Calculated properties

Ta2O5 (C2/m), +1.6% uniaxial strain along [010]
functional: HSE06@PBE
computed band-gap energy: 4.93 eV
lab value: unstrained Ta2O5 (phase not stated): band gap = 3.85 eV (crystalline)

GaAl3PSbAs2 (Amm2, No. 38), +2.4% biaxial strain in the (001) plane
functional: HSE06@PBE
remark: doubtful: the k-points may have missed a band edge, or a crossing of bands
computed band-gap energy: 1.25 eV

Ce2Al2GeSi (Imm2, No. 44), -2% uniaxial strain along [001]
functional: DFT-PBE
volume: 21.8 Å^3/atom

Zn2PbGeO6 (R3, No. 146)
functional: DFT-PBE
bulk modulus K: 147 GPa

Y2ScInN4 (I4/mmm, No. 139), +1% biaxial strain in the (110) plane
functional: PET-OMAD-S+D3(BJ) (machine-learned potential)
lowest q = 0 optical phonon frequency ν_opt (minus sign if imaginary): 103.2 cm^-1

8H-SiC (P6_3mc, No. 186), +1.5% biaxial strain in the (0001) plane
functional: DFT-PBE
lattice parameter a: 3.147 Å
lattice parameter c: 20.22 Å
D_calc: 3.073 g/cm³
⟨dNN⟩: 1.905 Å
minimum first-shell coordination distance d_min of C: 1.903 Å
distance from C to its farthest first-shell neighbor: 1.922 Å
lab value: unstrained SiC (8H, P63mc): a = 3.079, c = 20.147 Å; unstrained SiC (α (hexagonal), P63mc): density = 3.21 g/cm³

AuIn3As2Se2 (P-4m2)
functional: DFT-PBEsol
volume: 27.7 Å^3/atom

Cu3Fe2Ni5 (P4/mmm, No. 123)
functional: DFT-PBEsol
density of states within about 0.2 eV of the Fermi energy: 1.049 states/eV per atom
near-EF spin polarization: -56.99 %
largest on-site spin moment: 2.847 μB

CoB (Pnma)
functional: TPSS
remark: doubtful
density of states within about 0.2 eV of the Fermi energy: 0.198 states/eV per atom

Li3PbGaTe4 (P-43m)
functional: DFT-PBEsol
bulk modulus K: 33 GPa

HfSiO4 (I41md)
functional: HSE06@PBE
computed band-gap energy: 5.36 eV
lab value: HfSiO4 (amorphous): band gap = 6.0 eV

CuZn3O4 (P3m1), on the lattice of CdZn3O4
functional: DFT (LDA)
net magnetic moment μ: 0.00 Bohr magnetons per atom